DFT results

We ran PBEsol on Al₆AsSb₅ (Pmm2) and found that its longitudinal acoustic velocity (polycrystalline average) is 4.812 km/s, its isotropic aggregate V_S is 2.697 km/s and its Debye temperature from elastic constants is 294.2 K. We ran PBEsol on HfGaAl (Imma) and found that its longitudinal acoustic velocity (polycrystalline average) is 5.179 km/s, its isotropic aggregate V_S is 3.144 km/s and its Debye temperature from elastic constants is 406.0 K. We ran PET-MAD-S 1.6+D3(BJ) (machine-learned potential) on LiNbRhIn (F4̄3m) and found that its longitudinal acoustic velocity (polycrystalline average) is 5.161 km/s, its isotropic aggregate V_S is 2.657 km/s and its Debye temperature from elastic constants is 355.3 K. When Tl₃VSe₃S (R3m) is calculated with PBEsol, the longitudinal acoustic velocity (polycrystalline average) is 2.344 km/s, the isotropic aggregate V_S is 1.097 km/s and the Debye temperature from elastic constants is 121.8 K. We ran PBEsol on VCo₃Te₄ (P4̄3m) and found that its longitudinal acoustic velocity (polycrystalline average) is 3.366 km/s, its isotropic aggregate V_S is 1.639 km/s and its Debye temperature from elastic constants is 198.5 K. We ran PBEsol on Pt₂Ni₂CuRu₃ (Fmmm) and found that its longitudinal acoustic velocity (polycrystalline average) is 5.578 km/s, its isotropic aggregate V_S is 2.925 km/s and its Debye temperature from elastic constants is 415.3 K. When La₄Al₄SeS (C2/m) is calculated with HSE06, the longitudinal acoustic velocity (polycrystalline average) is 5.196 km/s, the isotropic aggregate V_S is 3.139 km/s and the Debye temperature from elastic constants is 348.5 K. When MoWGe₂Si₂ (Cmmm) is calculated with PBEsol, the longitudinal acoustic velocity (polycrystalline average) is 6.797 km/s, the isotropic aggregate V_S is 4.282 km/s and the Debye temperature from elastic constants is 580.9 K. We ran PBEsol on TaTiRu₁₀ (Imm2) and found that its longitudinal acoustic velocity (polycrystalline average) is 6.377 km/s, its isotropic aggregate V_S is 3.496 km/s and its Debye temperature from elastic constants is 483.5 K. When InGaAlSb₃ (Cm) is calculated with PBEsol, the longitudinal acoustic velocity (polycrystalline average) is 4.001 km/s, the isotropic aggregate V_S is 2.235 km/s and the Debye temperature from elastic constants is 236.7 K. We ran PBEsol on Al₂In₂NP₂As (Pm) and found that its longitudinal acoustic velocity (polycrystalline average) is 5.473 km/s, its isotropic aggregate V_S is 2.914 km/s and its Debye temperature from elastic constants is 354.8 K. When FeAg₂Cu (P4/mmm) is calculated with PBEsol, the longitudinal acoustic velocity (polycrystalline average) is 4.572 km/s, the isotropic aggregate V_S is 2.213 km/s and the Debye temperature from elastic constants is 306.2 K. When Sn₂Si₄GeC (Cmm2) is calculated with PET-MAD-S 1.6 (machine-learned potential), the longitudinal acoustic velocity (polycrystalline average) is 5.786 km/s, the isotropic aggregate V_S is 3.222 km/s and the Debye temperature from elastic constants is 389.6 K. We ran PBEsol on Mn₂FeZn (P4/mmm) and found that its longitudinal acoustic velocity (polycrystalline average) is 5.878 km/s, its isotropic aggregate V_S is 2.995 km/s and its Debye temperature from elastic constants is 441.6 K. We ran MACE-MPA-0 (machine-learned potential) on LuNbAl₄ (F4̄3m) and found that its longitudinal acoustic velocity (polycrystalline average) is 6.439 km/s, its isotropic aggregate V_S is 3.790 km/s and its Debye temperature from elastic constants is 481.9 K. We ran HSE06 on MgCdZn₂S₄ (Cm) and found that its longitudinal acoustic velocity (polycrystalline average) is 5.186 km/s, its isotropic aggregate V_S is 2.623 km/s and its Debye temperature from elastic constants is 312.8 K. When Y6InBiCO (F-43m) is calculated with PBEsol, the longitudinal acoustic velocity (polycrystalline average) is 4.812 km/s, the isotropic aggregate V_S is 2.800 km/s and the Debye temperature from elastic constants is 329.9 K. When Co₃AgC (Pm3̄m) is calculated with HSE06 (remark: doubtful), the longitudinal acoustic velocity (polycrystalline average) is 5.851 km/s, the isotropic aggregate V_S is 3.258 km/s and the Debye temperature from elastic constants is 474.9 K. When LaAuAl (C2/m) is calculated with PBEsol, the longitudinal acoustic velocity (polycrystalline average) is 3.176 km/s, the isotropic aggregate V_S is 1.574 km/s and the Debye temperature from elastic constants is 181.5 K. When Mg₂LaYPd₂Si₄ (C222) is calculated with HSE06, the longitudinal acoustic velocity (polycrystalline average) is 5.911 km/s, the isotropic aggregate V_S is 3.477 km/s and the Debye temperature from elastic constants is 433.7 K. We ran PBEsol on Zr₂TaN₃ (Immm) and found that its longitudinal acoustic velocity (polycrystalline average) is 7.154 km/s, its isotropic aggregate V_S is 3.997 km/s and its Debye temperature from elastic constants is 590.6 K. We ran MACE-MPA-0 (machine-learned potential) on Co7Au (Fm-3m) and found that its longitudinal acoustic velocity (polycrystalline average) is 5.475 km/s, its isotropic aggregate V_S is 3.009 km/s and its Debye temperature from elastic constants is 437.6 K. When MnCu₂Ga (P4/mmm) is calculated with PBEsol (remark: not the ground state), the longitudinal acoustic velocity (polycrystalline average) is 5.263 km/s, the isotropic aggregate V_S is 2.800 km/s and the Debye temperature from elastic constants is 405.4 K. When YScInGaN₄ (Pm) is calculated with PBEsol, the longitudinal acoustic velocity (polycrystalline average) is 5.946 km/s, the isotropic aggregate V_S is 2.689 km/s and the Debye temperature from elastic constants is 368.9 K.